DFT results

| formula | case | method | remark | result |
|---|---|---|---|---|
| polar Pca2₁ phase of Hf0.5Zr0.5O2 with 6.25 cat.% Y and compensating vacancies on 1.56% of O sites | (001) film at -1% biaxial strain, one quasi-random Hf15Zr15Y2O63 cell, uniform polarization reversal with oxygen crossing the cation planes, through Pbcm | LDA | not checked against measurements | ferroelectric switching energy barrier 147.6 meV per formula unit; end-point energy difference of the switching path (final minus initial) at fixed dopant arrangement 2.7 meV per formula unit; spontaneous polarisation along c, taken as half the switched charge 66.7 μC/cm2 |
| polar Pca2₁ phase of Hf0.5Zr0.5O2 with 6.25 cat.% La and compensating vacancies on 1.56% of O sites | (001) film at -1% biaxial strain, one quasi-random Hf15Zr15La2O63 cell, uniform polarization reversal with the polar and spacer layers swapping roles | HSE06 on r²SCAN+rVV10 geometries | not checked against measurements | ferroelectric switching energy barrier 53.2 meV per formula unit |
| polar Pca2₁ phase of Hf0.5Zr0.5O2 with 6.25 cat.% Ga and compensating vacancies on 1.56% of O sites | (111) film at 0% biaxial strain, one quasi-random Hf15Zr15Ga2O63 cell, uniform polarization reversal with oxygen crossing the cation planes, through Pbcm | GGA-PBEsol | not checked against measurements | ferroelectric switching energy barrier 141.6 meV per formula unit; end-point energy difference of the switching path (final minus initial) at fixed dopant arrangement 6.5 meV per formula unit; spontaneous polarisation along c, taken as half the switched charge 70.5 μC/cm2 |
| La-doped wurtzite Al0.75Sc0.25N with La on 16.7% of cation sites | (0001) film at +1% biaxial strain, one quasi-random Al28Sc12La8N48 cell, uniform polarization reversal through the layered hexagonal structure | LDA | not checked against measurements | ferroelectric switching energy barrier 227.5 meV per formula unit; end-point energy difference of the switching path (final minus initial) at fixed dopant arrangement -5.1 meV per formula unit; spontaneous polarisation along c, taken as half the switched charge 97.7 μC/cm2 |
| vacancy-compensated Ca-doped wurtzite GaN (Ca on 12.5% of cation sites, vacancies on 4.17% of N sites) | stress-free, one quasi-random Ga42Ca6N46 cell, uniform polarization reversal through the layered hexagonal structure | r²SCAN | not checked against measurements | ferroelectric switching energy barrier 341.7 meV per formula unit; end-point energy difference of the switching path (final minus initial) at fixed dopant arrangement -6.3 meV per formula unit; spontaneous polarisation along c, taken as half the switched charge 113.0 μC/cm2 |
| Te-alloyed polar Pca2₁ Hf0.5Zr0.5O2 with Te on 12.5% of cation sites | stress-free, one quasi-random Hf14Zr14Te4O64 cell, lowest unconstrained path found for polarization reversal in 32 formula units | HSE06 on r²SCAN+rVV10 geometries | not checked against measurements | ferroelectric switching energy barrier 58.8 meV per formula unit |
| ZrO2 in space group Pca2₁ (No. 29) | (111) film at -1% biaxial strain, uniform polarization reversal through the tetragonal structure | LDA | not checked against measurements | ferroelectric switching energy barrier 38.4 meV per formula unit; spontaneous polarisation along c, taken as half the switched charge 58.5 μC/cm2 |
| wurtzite-structure GaN containing 2.08 at.% lithium and 4.17 at.% zirconium relative to total cations | stress-free, one quasi-random Ga45Zr2LiN48 cell, lowest unconstrained path found for polarization reversal in 48 formula units | HSE06 on r²SCAN+rVV10 geometries | not checked against measurements | ferroelectric switching energy barrier 100.5 meV per formula unit |
| polar orthorhombic (Pca21) ZrO2 with Ce on 6.25% of the cation sites, with the dopants filling adjacent cation planes in turn, normal to the polar phase's b axis | stress-free, Zr30Ce2O64 cell, uniform polarization reversal with the polar and spacer layers swapping roles | LDA | not checked against measurements | ferroelectric switching energy barrier 28.7 meV per formula unit; end-point energy difference of the switching path (final minus initial) at fixed dopant arrangement -0.2 meV per formula unit; spontaneous polarisation along c, taken as half the switched charge 53.5 μC/cm2 |
| Sc-doped wurtzite AlN with Sc on 8.33% of cation sites | (0001) film at -1% biaxial strain, one quasi-random Al44Sc4N48 cell, lowest unconstrained path found for polarization reversal in 48 formula units | LDA | not checked against measurements | ferroelectric switching energy barrier 88.0 meV per formula unit |
| wurtzite-structure AlN containing 4.17 at.% zinc and 4.17 at.% hafnium relative to total cations | stress-free, one quasi-random Al44Zn2Hf2N48 cell, uniform polarization reversal through the layered hexagonal structure | LDA | not checked against measurements | ferroelectric switching energy barrier 175.2 meV per formula unit; end-point energy difference of the switching path (final minus initial) at fixed dopant arrangement 2.9 meV per formula unit; spontaneous polarisation along c, taken as half the switched charge 132.6 μC/cm2 |
| wurtzite-structure AlN containing 16.7 at.% calcium and 16.7 at.% silicon relative to total cations | stress-free, one quasi-random Al32Ca8Si8N48 cell, lowest unconstrained path found for polarization reversal in 48 formula units | HSE06 on r²SCAN+rVV10 geometries | not checked against measurements | ferroelectric switching energy barrier 63.3 meV per formula unit |